Computed values

aluminum nitride (AlN), Al-site Ti, within the relaxation time approximation at 300 K, 1 × 10^20 defects per cm^3, each with charge -1 and 2 unpaired electrons, no scattering by free carriers by PBEsol (partly with r2SCAN force constants) + T-matrix and Boltzmann transport (remark: the same calculation in r2SCAN missed its lab check on dopants that give free carriers; the defect's scattering is probably a little low; leaves out scattering by the defect's spin or reorientation) → frequency at which the cumulative κL reaches 50% of its total 3.2 THz, phonon MFP at 50% thermal conductivity accumulation 380 nm
gallium nitride (GaN), Ga-site Cr, neutral defect with 3 unpaired electrons, concentration 1 × 10²⁰ cm⁻³, T = 300 K, RTA by HSE06 (partly with r2SCAN force constants) + T-matrix and Boltzmann transport (remark: the same calculation in r2SCAN missed its lab check; leaves out scattering by the defect's spin or reorientation; from a small supercell, whose images affect the defect strongly; the force constants are rough) → frequency at which the cumulative κL reaches 50% of its total 3.2 THz, phonon MFP at 50% thermal conductivity accumulation 180 nm